{"compound": "cyclopentadienyl detachment step on Al–Sc-terminated Al3Sc(111) (Al(CH3CH(CH2)CH3)2(Cp)* → Al(CH3CH(CH2)CH3)2* + (Cp)*)", "method": "optB88-vdW//rev-vdW-DF2", "remark": "the same calculation in rev-vdW-DF2 missed its lab check", "ETS − EIS, with the adsorbed reactant as initial state [eV]": 0.06, "transition-state energy referenced to the vapor-phase reactant [eV]": -1.61}
{"compound": "reaction Mo(CH2CHCH2)(Cp)* → Mo(CH2CHCH2)* + (Cp)* on Mo(321)", "method": "RPBE//rev-vdW-DF2", "remark": "the barrier may be too low, as DFT didn't follow the whole path; the barrier may be far too high, as the path may not begin at the reactant's lowest pose", "ETS − EIS, with the adsorbed reactant as initial state [eV]": 0.47}
{"compound": "clean monoclinic HfO2(001)", "system": "ordered monolayer of the thiol C4H10S (R-SH → RS* + H*, R = butyl, H* on a surface anion), packing density 3.79 molecules/nm², 1 per supercell", "method": "rev-vdW-DF2", "remark": "not checked against measurements", "ΔE_rxn per molecule (vs uncoated surface + gas, negative if favourable) [eV]": -1.76, "monolayer formation energy per unit area from the uncoated surface and the gas (negative if favourable) [eV/nm²]": -6.7}
{"compound": "amorphous indium zinc oxide with an atomic In:Zn ratio of 1:3", "system": "Zn atom (neighbours O at 1.93, 1.93, 2.00 and 2.00 Å; nearest metal Zn at 2.82 Å; 2.71 Å from the defect) at an O vacancy holding two H (charge +1; as two H on metals; the missing O was bonded to 4 Zn; nearest metals Zn at 1.7 Å, Zn at 2.0 Å, Zn at 2.5 Å, Zn at 3.2 Å and Zn at 3.5 Å)", "method": "LAK on r2SCAN geometries", "remark": "a learned potential made the glass; the structure isn't a minimum in HSE06; this form is never the stable one in HSE06", "s contribution to the local spin moment in the PAW sphere [electrons]": -0.002, "p-orbital spin population in the atom's PAW sphere [electrons]": -0.002, "spin-up minus spin-down d occupation in the atom's PAW sphere [electrons]": 0.004}
{"compound": "bare Cu(111)", "system": "reaction [C2H3O2]* + Ru(dmbd)(CO)3 → [C2H3O2]Ru(dmbd)(CO)2* + CO (Ru(dmbd)(CO)3 = tricarbonyl(2,3-dimethylbutadiene)ruthenium) at a full inhibitor layer of acetic acid (bound by AcOH → C2H3O2* + ½ H2; 6.7 per nm²), less one molecule per cell,, 1.48 nm² cell", "method": "rev-vdW-DF2//r2SCAN+rVV10", "remark": "not checked against measurements; an unconfirmed saddle", "ETS relative to the separated reactants [eV]": 1.50, "barrier height measured from the adsorbed state [eV]": 1.99}
{"compound": "F⁻-induced Mo–O bond scission in the MoO3 model cluster MoO2(OH)-OMoO2OH in water", "system": "explicit solvation by 3 further H2O, 1 mol dm⁻³ etchant, mechanism in which the metal first coordinates the new ligand", "method": "DLPNO-CCSD(T)/CBS//B3LYP-D4 plus ωB97M-V/SMD solvation", "remark": "this method missed its lab check; the vibrations don't confirm a saddle; includes the metal's uptake of water; the metal may hold too few waters; forms with a further bridge, which can be much lower, were left out", "G(TS2) − G(separated reactants) for the Mo–O bond-breaking step at 25 °C [kJ mol⁻¹]": 10.7}
{"compound": "Si0.5Ge0.5(100)-(2×1), with one H on each dimer atom", "system": "O atom (in O2; bonded to O, and to Ge of the surface) of reacted O3 (split into O (on Si) and O2 (on Ge and Si)), coverage 0.82 per nm²", "method": "PBEsol ΔSCF on r2SCAN+rVV10 geometries", "remark": "not checked against measurements; one random arrangement of the alloy; other products may be lower; less sure, as electrons probably drifted into a level that the hole pulls down", "O 1s core-electron binding energy shift (ΔCEBE) relative to O bound to O in an isolated O3 molecule [eV]": -5.01}
{"compound": "hexagonal pentatitanium trisilicide", "system": "r²SCAN geometry", "method": "r2SCAN", "ρλ along the a axis at constant λ [×10⁻¹⁶ Ω m²]": 27.0, "(ρ₀λ)_c, constant mean free path [×10⁻¹⁶ Ω m²]": 16.2, "resistivity-mean free path product ρλ in the constant-λ approximation (from the orientationally averaged conductivity) [×10⁻¹⁶ Ω m²]": 22.1}
{"compound": "amorphous indium gallium oxide with an atomic In:Ga ratio of 3:1", "system": "O atom (bonded to 3 In and 1 Ga at 1.81 to 2.52 Å), undefected host, quenched structure no. 2", "method": "LAK on r2SCAN geometries", "remark": "such values missed their lab check; a learned potential made the glass", "C_Q(¹⁷O) [MHz]": -2.89}
{"compound": "gaseous Te(OEt)2⁻", "system": "doublet, anion of: diethoxotellurium", "method": "ωB97X-D3(BJ)", "distance from central Te to ligand O [Å]": 2.138, "O-Te-O bond angle [°]": 180}
{"compound": "hexagonal gallium(III) nitride", "system": "Mn_Ga–V_Ga complex, net magnetization 5 μB (q = 0), 4 μB (q = -1)", "method": "r2SCAN", "remark": "the spin is unsure; a lower electronic state was found; such energies were too low in their lab check", "vertical optical emission energy, conduction band to defect, charge 0 before capture [eV]": 1.03, "vertical photoionization energy for electron emission from charge state -1 [eV]": 1.77, "vertical optical emission energy, defect to valence band, charge -1 before capture [eV]": 0.60, "vertical valence-band-to-defect transition energy, initial charge 0 [eV]": 1.33}
{"compound": "SiF6²⁻ (aq)", "system": "geometry: octahedral, multiplicity: 1", "method": "B3LYP-D4/C-PCM with 12 explicit outer waters", "mean bond length ⟨Si–F⟩ [Å]": 1.709, "number of hydrogen bonds donated to outer-sphere water molecules": 0.00, "number of hydrogen bonds accepted from outer-sphere water molecules": 6}